Cd$_{4}$HgSTe$_{4}$ (Imm2) / DFT (LDA) / energy of mixing from Hg5STe4 and Cd5STe4 in the Imm2 structure: 10.10 meV/atom
Cd$_{3}$Hg$_{2}$STe$_{4}$ (Cm) / PBE+D3 (remark: doubtful: it includes the strain energy of another functional's geometry) / energy of mixing from Hg5STe4 and Cd5STe4 in the Imm2 structure: 5.607 meV/atom